crystal, case, theory, remark, s-projected atomic spin population (PAW sphere) [electrons], p-projected spin density integrated over the atomic PAW sphere [electrons], d-orbital spin population in the atom's PAW sphere [electrons]
amorphous InGaZnO4 generated with a cooling rate of 3 K/ps, "Ga atom (neighbours O at 1.83, 1.88, 1.88 and 1.88 Å; nearest metal In at 3.18 Å; 2.4 Å from the defect) at interstitial H (charge 0; as H on metal; nearest metals Zn at 1.8 Å, Ga at 2.1 Å, Ga at 2.4 Å, Ga at 2.6 Å and Ga at 3.3 Å)", LAK on r²SCAN geometries, a learned potential made the glass; the structure isn't a minimum in HSE06; this form is never the stable one in HSE06, -0.003, -0.005, -0.001